* Zn7Al (I4/mmm), (100) surface, 3.9 Å film: r2SCAN+D3(BJ) work function Φ 4.3 eV